Computed values

Formula	Space group	Case	Method	Remark	Result
the reactant complex of the gas-phase ligand exchange Mo(CH2CHCH2)Cp(CO)2 + AlCl3 → Mo(CH2CHCH2)Cl(CO)2 + AlCpCl2	-	singlet	ωB97X-D3(BJ)	-	d(Mo–C) for the bond broken by the reaction 2.30 Å; Mo-C MBO (bond broken on reaction) 2.02; d(Al–Cl) for the bond broken by the reaction 2.12 Å; Al-Cl MBO (bond broken on reaction) 1.09; d(Mo–Cl) for the bond formed by the reaction 4.44 Å; Mo-Cl Mayer bond order (bond formed by the reaction) 0.02
amorphous Al2O3 with 7.2 OH/nm²	-	reaction [C5H7O2]* + Mo(NtBu)2(NMe2)2 → NMe2* + [C5H7O2]Mo(NtBu)2(NMe2)* (Mo(NtBu)2(NMe2)2 = bis(tert-butylimido)bis(dimethylamido)molybdenum) at a full inhibitor layer of acetylacetone (enol) (bound by Hacac + OH* → C5H7O2* + H2O; 3.6 per nm²), less one molecule per cell,, 1.11 nm² cell	r2SCAN+rVV10	one patch of a glass that a learned potential made; the slab has a lower form	Bader net atomic charge of the reacting Al at the saddle point 2.59 e; Bader net atomic charge of the reacting O at the saddle point -1.34 e; Bader net atomic charge of the reacting Mo at the saddle point 2.25 e; Bader net atomic charge of the reacting N at the saddle point -1.19 e
the aqueous equilibrium [WO2(OH)2(H2O)2] + H4SiO4 ⇌ [WO2(H3SiO4)(OH)(H2O)2] + H2O	-	ligand, in any protonation state: silicate	DLPNO-CCSD(T)/CBS//B3LYP-D4 plus ωB97M-V/SMD solvation with no outer waters	not checked against measurements, and ωB97M-V/SMD's mean absolute error on binding constants is 8.1 log units	logarithm of the equilibrium constant (log_10 K) at 25 °C 1.9
a-Si3N4 with 4.3 NH2/nm² and 4.3 NH/nm²	-	reaction BuNH2 → C4H11N* (in which the surface's N-Si bond parts; BuNH2 = butylamine), 1.16 nm² cell	HSE06-D3(BJ)//r2SCAN+rVV10	not checked against measurements; its edge-sharing tetrahedra may be unusually reactive; one patch of a glass that a learned potential made; other bonds change too; the slab has a lower form	reaction energy to the adsorbed products relative to the separated reactants (annealed surface) -1.42 eV
gaseous Ru(CO)4(NCMe)	-	name: (acetonitrile)tetracarbonylruthenium	binary-encounter-Bethe (BEB) theory on Hartree-Fock orbitals with an ωB97M-V threshold	not checked against measurements; Hartree-Fock's electronic state may differ from DFT's	total EI cross section (50 eV) 19.3 Å²; total EI cross section (70 eV) 21.3 Å²; total EI cross section (100 eV) 21.6 Å²; total EI cross section (200 eV) 18.2 Å²; total EI cross section (500 eV) 11.2 Å²; total EI cross section (1000 eV) 6.95 Å²
bare monoclinic HfO2(001) substrate	-	ordered monolayer of the thiol C18H38S (R-SH → RS* + H*, R = octadecyl, H* on a surface anion)	BEEF-vdW on rev-vdW-DF2 geometries	not checked against measurements; a small difference, which magnifies errors; at one density or more, includes a rearrangement of the surface	reaction energy per additional molecule as coverage goes from 2.53 to 3.79 nm⁻² (negative if favourable) -1.9 eV
dissociative electron capture by gaseous WSCl to give WCl + S⁻	-	-	CCSD(T)//ωB97X-D3(BJ)	not checked against measurements	thermochemical reaction threshold ΔE(0 K) 3.55 eV
dissociation of adsorbed SiFCH3 into SiCH3* and F* on Si-terminated NiSi2(111)	-	-	rev-vdW-DF2	this method missed its lab check	transition-state energy relative to the adsorbed reactant 0.51 eV
water-induced Ge–Si bond scission in aqueous Ge(SiH3)F2-SiH3 (a molecular model of SiGe)	-	3 further explicit waters, in pure water, direct path with no adduct	ωB97M-V/C-PCM//B3LYP-D4	this method missed its lab check; ωB97M-V's barriers for Ge and SiGe are far above those from measured etch rates	largest free energy barrier at 25 °C measured from the reactants or any preceding minimum 172.1 kJ/mol; base-10 logarithm of the per-bond Eyring rate (s⁻¹) in neat water at 25 °C -17.4
CH2NH* decomposition to CH2N* + H* on the Si termination of C49-TiSi2(021) in the a < c < b cell setting	-	-	r2SCAN+rVV10//rev-vdW-DF2	not checked against measurements; the surface itself rearranges	reaction energy with each species adsorbed separately -0.22 eV
Ni5Al3	Cmmm	Al-site vacancy (V_Al), with the a axis shorter than b	r²SCAN	this method missed its lab check on diffusion in compounds	activation energy for migration along [010] 2.15 eV; E_f + Em for diffusion along [010], stoichiometric crystal at 300 °C 3.68 eV; activation energy for migration along [001] 1.43 eV; c-axis diffusion activation energy Q, E_f + Em, stoichiometric composition at 300 °C 2.96 eV
zinc-blende-type Al0.83Sc0.17N alloyed with Gd at a cation fraction of 12.5%	-	stress-free, one quasi-random Al34Sc8Gd6N48 cell	r²SCAN	not checked against measurements	a-axis length 4.571 Å
monoclinic (P21/c) HfO2 with Y on 12.5% of the cation sites and compensating vacancies on 3.12% of the O sites, with the dopants clustered on neighbouring sites	-	stress-free, Hf28Y4O62 cell	r²SCAN	not checked against measurements	shortest cell edge in the pseudocubic setting 5.170 Å; length of the middle pseudocubic axis 5.196 Å; pseudocubic long-axis length 5.333 Å
Be	P63/mmc	(10-12) coherent twin boundary	r²SCAN	not checked against measurements	fault energy per unit area 718 mJ/m²
the reaction Ru(Me-amd)2(CO)2* + O* → Ru(CH3NC(CH3)NCH2)(Me-amd)(CO)2* + OH* on Ru(10-15)	-	Me-amd: N,N'-dimethylacetamidinate	r2SCAN+rVV10//rev-vdW-DF2	the same calculation in rev-vdW-DF2 missed its lab check	activation energy Ea (reference: reactants adsorbed separately) 1.94 eV
electron-attachment-induced fragmentation of vapor-phase AlHBr2 into AlBr2⁻ and neutral H	-	-	ωB97M-V//ωB97X-D3(BJ)	not checked against measurements	thermochemical reaction threshold ΔE(0 K) 0.95 eV